| crystal | system | functional | remark | C_Q(¹⁷O) [MHz] | quadrupolar asymmetry |
|---|---|---|---|---|---|
| InGaZnO4 (amorphous, low density, 5.24 g/cm³) | O atom (bonded to 3 In and 1 Zn; 2.78 Å from the defect) at an O vacancy holding one H (charge -1; as H on metal; the missing O was bonded to 2 In and 2 Zn; nearest metals Zn at 2.1 Å, In at 2.2 Å, In at 2.3 Å, Zn at 2.3 Å and Ga at 3.4 Å) | r2SCAN meta-GGA | such values missed their lab check; a learned potential made the glass; it may ionize in a larger cell; metals trap two of the electrons, and in HSE06 such forms are almost never as stable as charge +1 | 2.61 | 0.26 |